Calculated properties

formula & space group & case & method & result \\
\hline
orthorhombic beryllium zinc telluride (BeZnTe₂) & #26 & neutral missing tellurium atom (site 1 of 2), 32-atom host supercell, chemical potentials taken from the elemental phases & r2SCAN meta-GGA & formation energy 3.6 eV \\
cubic Ir-Co compound IrCo₇ & #225 & - & PBEsol+DMFT & highest long-lived on-site d-electron moment in the paramagnetic (PM) phase 0.786 μB; largest unscreened (instantaneous) d-shell local moment 1.622 μB \\